Calculated properties

bare molybdenum(110) versus amorphous SiO₂, OH coverage 4.1 nm⁻², initial uptake of MoO2Cl2 after the inhibitor trimethoxy(phenyl)silane (100 Pa; a full layer wherever it stays), gas-phase precursor at a pressure of 10 Pa / transition-state theory on optB88-vdW//r2SCAN+rVV10 (no better than guessing on published processes) (remark: r2SCAN+rVV10 missed its lab check on sticking probabilities; first steps on ideal surfaces, not a film's selectivity; one patch of a glass that a learned potential made; the slab has a lower form; this approach missed its lab check on selectivity; uptake on Mo(110) may be too high) / decadic logarithm of the uptake rate ratio r(Mo(110))/r(SiO₂) at 250 °C: 2.9